Calculated properties

[a hydrogen-like model (on r2SCAN+rVV10's band mass)] ordered ScGa0.5Al0.5S3 [R3m, rhombohedral], Hf_Sc defect (remark: a hydrogen-like estimate): Hf's donor level below the conduction-band bottom, by HSE06 = 0.04 eV, defect's deepest level by HSE06, from the nearer band edge = 0.04 eV
[the study of a defect in HSE06 (with r2SCAN's lattice and size correction)] GaP2O2N3 [Pbam, orthorhombic], Hf_Ga defect: Hf's donor level below the conduction-band bottom, by HSE06 = 1.11 eV, defect's acceptor level by HSE06, above the valence-band top = 3.45 eV, defect's deepest level by HSE06, from the nearer band edge = 1.11 eV